Task: estimate the DD-r²SCAN result for a substitutional Ti impurity at the Hf site in ZrHfO₄ (Pc, no. 7) (N↑ − N↓ equivalent to 2 μB at q = +2 and 1 μB at q = +1) (remark: the same atoms are lower as another defect; the host also self-traps holes; such values missed their lab check).
Answer: vertical photoionization energy (hole release from charge +2) 2.19 eV

Q: What does HISS give for a substitutional Cu impurity at the Ti site in rutile TiO₂ (spin magnetic moments of 5 and 4 μB in charge states +2 and +1, respectively, metastable in charge state +1) (remark: the same atoms are lower as another defect; depends on the cell's size; the host also self-traps holes; such values missed their lab check)?
A: The vertical photoionization energy (hole release from charge +2) is 2.12 eV.

Q: What does DD-r²SCAN give for a substitutional As impurity at the Ga site in beta-Ga₂O₃ (C2/m, no. 12) (Ga site, CN = 4 (O), d_avg = 1.84 Å, M = 0 μB (q = +2), 1 μB (q = +1)) (remark: one charge is never the lowest (negative U); such values missed their lab check)?
A: The vertical photoionization energy (electron release from charge +1) is 3.54 eV.